DFT results

According to r2SCAN+rVV10, the band of the skeletal bend at CH2 bonded to C and two Ru (mixed with the symmetric Ru-C stretch of CH2 bonded to C and two Ru; one mode per cell) at the reacting site after the step Et* → CH2=CH2* + H* (earlier: Et is adsorbed alone) on bare Ru(0001) (1.0 nm² cell) (remark: such values missed their lab check in r2SCAN+rVV10; the product may have lower forms) has a wave number (harmonic) of 465 cm^-1 and a harmonic vibrational frequency upon H-to-D isotopic substitution of 430 cm^-1.

At the PBEsol level, the band of the bend of OH bonded to two Hf (the higher in wavenumber of 2 such; 3 modes per cell) at the reacting site before the step O-H* + TaCl5 → O-TaCl4* + HCl on hydroxylated monoclinic HfO2(-111) with terminal and bridging OH densities of 2.3 and 2.3 nm⁻² respectively (cell area 1.3 nm²) (remark: such values missed their lab check in r2SCAN+rVV10) shows an intensity-weighted centroid of the harmonic frequencies of 1136 cm^-1.

At the PBEsol level, the band of the C-C stretch of CH bonded to two C (mixed with the bend of CH bonded to two C; the highest in wavenumber of 3 such; 2 modes per cell) at the reacting site after the step O-H* + SiPh(OMe)3 → O-SiPh(OMe)2* + MeOH on hydroxylated α-Al2O3(0001) (15.3 bridging OH/nm²) (cell area 1.4 nm²) (remark: such values missed their lab check in r2SCAN+rVV10; the product may have lower forms) shows an intensity-weighted centroid of the harmonic frequencies of 1590 cm^-1.

According to PBEsol, the band of the rock of CH2 bonded to C and Ir (mixed with the skeletal bend at C bonded to three C and Ru; one mode per cell) at the reacting site after the step Ru(EtCp)2 → C14H17Ru* + H* (Ru(EtCp)2 dissociates at a C-H bond of an ethyl's CH3) on Ir(111) surface with a (2×2) overlayer of O in fcc hollows at 0.25 ML coverage (cell area 1.0 nm²) (remark: such values missed their lab check in r2SCAN+rVV10; the product may have lower forms) has a wave number (harmonic) of 626 cm^-1.

According to r2SCAN+rVV10, the band of the Si-N stretch of NH2 bonded to Si (2 modes per cell) at the reacting site before the step N-H* + SiH3(NiPr2) → N-SiH3* + HNiPr2 on NH2/NH-terminated β-Si3N4(0001) (6.0 NH2 nm⁻², 6.0 NH nm⁻²) (cell area 1.5 nm²) (remark: such values missed their lab check in r2SCAN+rVV10) has an intensity-weighted centroid of the harmonic frequencies of 837 cm^-1 and a harmonic vibrational frequency upon H-to-D isotopic substitution of 796 cm^-1.

According to r2SCAN+rVV10, the band of the Si-O stretch of O bonded to Si and Zn (one mode per cell) at the reacting site after the step Zn-O-H* + HfCl4 → Zn-O-HfCl3* + HCl (earlier: ZnMe2 binds at O-H and loses Me as CH4, then H2O replaces the grafted group's Me with OH, releasing CH4) on Q³ α-cristobalite SiO2(101) surface (4.9 SiOH nm⁻²) (cell area 1.6 nm²) (remark: such values missed their lab check in r2SCAN+rVV10; the product may have lower forms) has a wave number (harmonic) of 1075 cm^-1 and a harmonic vibrational frequency upon H-to-D isotopic substitution of 1075 cm^-1.

According to PBEsol at r2SCAN's lattice, B(Ga)–As(Ga) in cubic GaAs (charge 0, Cs symmetry, local vibrational mode: the 2nd highest of 3) has a harmonic frequency calculated in the 64-atom host supercell with one k-point of 523 cm^-1.

At the r2SCAN level, Cd on Ga's site next to S on N's site in wurtzite GaN [P63mc] (charge 0, Cs symmetry, local vibrational mode: the 3rd highest of 3, mainly a stretch of Cd-S, in a phonon gap) (remark: its lab check passed, but had no case like this) shows a wave number within the harmonic approximation of 375 cm^-1 and an ω_harm (³²S → ³⁴S at the defect S atom) of 367 cm^-1.

At the r2SCAN+rVV10 level, the band of the antisymmetric C-H stretch of CH2 bonded to C and three Mo (one mode per cell) at the reacting site before the step Et* + H* → C2H6 (earlier: C2H6 dissociates at a bond to H) on clean (110) surface of molybdenum (cell area 1.1 nm²) (remark: such values missed their lab check in r2SCAN+rVV10) shows a wave number (harmonic) of 2687 cm^-1 and a harmonic vibrational frequency upon H-to-D isotopic substitution of 1987 cm^-1.

At the rev-vdW-DF2 level, the band of the symmetric B-H stretch of BH2 bonded to two Ge (one mode per cell) at the reacting site after the step B2H6(g) → BH3* + BH3(g) (at two bonded surface atoms (bare Ge and bare Ge)) on (110)-oriented silicon with hydrogen surface termination outside the reaction site (cell area 1.3 nm²) (remark: the product may have lower forms) shows a wave number (harmonic) of 2485 cm^-1.

According to HSE06 at r2SCAN's lattice, V(Si)–P(Si) in 4H-SiC (4H polytype, charge -1, Cs symmetry, local vibrational mode: the highest of 2, mainly a stretch of C-P) has a wave number within the harmonic approximation of 1038 cm^-1.

At the RPBE at r2SCAN's lattice level, O(As)–C(As) in zinc-blende AlAs [F-43m] (charge 0, Cs symmetry, local vibrational mode: the highest of 12 found about its light atoms, mainly a stretch of Al-C) (remark: further local modes may be missing) shows a harmonic frequency calculated in the 64-atom host supercell with one k-point of 678 cm^-1.